PBEsol on r²SCAN+rVV10 geometries predicts that an unsupported (100) nanosheet comprising 6 cationic layers of antipolar Pbca-Hf0.5Zr0.5O2 (orientation referred to a 10.0 Å × 5.2 Å × 5.1 Å cell, cation planes alternately Hf and Zr, 1 surface O replaced 1:1 with NH per 27 Å² on each face) (remark: not checked against measurements; sensitive to the arrangement of H) has an absolute vacuum-level difference between the two surfaces of 0.00 eV.
PBEsol on r²SCAN+rVV10 geometries gives a vacuum-separated HfO2 (112) slab containing 8 cation planes and constructed from the tetragonal structure (space group P42/nmc) (indices for (a, b, c) = (3.6, 3.6, 5.2) Å, 1 HCl(ads) per 36 Å² on each side) (remark: not checked against measurements; it may have no barrier to the lower form; sensitive to the arrangement of H; only metastable) an absolute vacuum-level difference between the two surfaces of 0.01 eV.